Computed values

A neutral Sr vacancy (site 1 of 2) in Sr3HfAl2O9 (P-3m1) (45-atom cell) was studied in r2SCAN, where its density of states within about 0.4 eV of the Fermi energy equals 0.686 states/eV per atom.